## LaPdTl (P31m), neutral La<sub>Pd</sub> (9-fold site), 27-atom supercell, elemental reference states
PET-OMat-S (machine-learned potential) results
E<sub>f</sub>: 2.9 eV

## TaNbC2 (P31m), neutral Ta vacancy (3-fold site), 36-atom cell, from the pure elements
r2SCAN results
E<sub>f</sub>: 2.6 eV

## CdHg3S2Te2 (Amm2), neutral S-on-Te antisite (next to 4 Hg), 32-atom cell, from the pure elements
r2SCAN results
E<sub>f</sub>: -0.1 eV

## LaIrCoO<sub>6</sub> (P312), neutral H<sub>i</sub>, 27-atom supercell, elemental reference states
PBEsol results
E<sub>f</sub>: -0.8 eV

## In<sub>5</sub>GaP<sub>3</sub>As<sub>3</sub> (Cm), neutral V<sub>As</sub> (site 2 of 3), 36-atom supercell, elemental reference states
PBEsol results
remark: doubtful
E<sub>f</sub>: 2.4 eV

## RuSe2 (Pa-3), neutral Se vacancy, 24-atom cell, Se-rich
LAK results
remark: doubtful: it includes the strain energy of another functional's geometry
E<sub>f</sub>: 2.8 eV

## BaScCuTe3 (Cmcm), neutral H interstitial, 36-atom cell, from the pure elements
PBEsol results
E<sub>f</sub>: 1.1 eV

## Sc<sub>2</sub>Rh<sub>5</sub>P<sub>2</sub> (P4/mmm), neutral P<sub>Rh</sub> (14-fold site), 36-atom supercell, elemental reference states
LDA results
remark: doubtful: it includes the strain energy of another functional's geometry
E<sub>f</sub>: -0.6 eV

## ZrPd4Zn5 (P4/mmm), neutral Zr vacancy, 40-atom cell, from the pure elements
PET-MAD-S 1.6 (machine-learned potential) results
E<sub>f</sub>: 1.6 eV

## PtPd<sub>14</sub>Bi (Amm2), neutral Pt<sub>Pd</sub> (site 7 of 7), 32-atom supercell, elemental reference states
MS-PBEl results
remark: doubtful: it includes the strain energy of another functional's geometry
E<sub>f</sub>: 0.0 eV

## Cd<sub>4</sub>HgSeTe<sub>4</sub> (Cm), neutral Hg<sub>Cd</sub> (next to 4 Te), 30-atom supercell, elemental reference states
r2SCAN+D4+SOC results
remark: doubtful: it includes the strain energy of another functional's geometry
E<sub>f</sub>: 0.7 eV

## AgCu4F8 (C2/m), neutral Cu vacancy (site 1 of 2), 26-atom cell, from the pure elements
HSE06 results
remark: doubtful: it includes the strain energy of another functional's geometry
E<sub>f</sub>: -1.1 eV

## rock salt silver bromide (Fm-3m), neutral V<sub>Br</sub>, 32-site supercell, μ_Br at the Br-rich limit
optB88-vdW results
remark: doubtful: it includes the strain energy of another functional's geometry
E<sub>f</sub>: 2.0 eV

## Pb7Bi4Se13 (P-1), neutral Cu interstitial, 48-atom cell, from the pure elements
PBEsol results
E<sub>f</sub>: 0.9 eV

## FrNaH<sub>2</sub> (P4/nmm), neutral V<sub>Na</sub>, 32-atom supercell, elemental reference states
PBEsol results
remark: doubtful: the cell's symmetry or starting geometry may have kept it from a lower structure
E<sub>f</sub>: 2.6 eV

## MgHg<sub>6</sub>Te<sub>7</sub> (Cm), neutral Hg<sub>i</sub>, 42-atom supercell, elemental reference states
PBEsol results
E<sub>f</sub>: 1.2 eV